Computed values

Calculations on monoclinic SrGa4O7(100)/tetragonal ScPO4(110) with r2SCAN+rVV10 with HSE06 band edges yield a barrier height for holes going from SrGa4O7 to ScPO4 of 0.695 eV and a barrier height for electrons going from ScPO4 to SrGa4O7 of -1.64 eV.
With r2SCAN+rVV10 with HSE06 band edges, we obtain for tetragonal SnO2(110)/cubic AlP(110) a barrier height for holes going from SnO2 to AlP of -1.94 eV and a barrier height for electrons going from AlP to SnO2 of -1.35 eV.
With r2SCAN+rVV10 with HSE06 band edges, we obtain for cubic ZnTe(110)/tetragonal La2O2Te(103), lattice match 2 a barrier height for holes going from ZnTe to La2O2Te of 0.465 eV and a barrier height for electrons going from La2O2Te to ZnTe of -0.118 eV.
Calculations on cubic Na2Se(110)/trigonal Sm2O2Se(01-11) with r2SCAN+rVV10 with HSE06 band edges (remark: 4f levels left out) yield a barrier height for holes going from Na2Se to Sm2O2Se of -0.414 eV and a barrier height for electrons going from Sm2O2Se to Na2Se of -0.438 eV.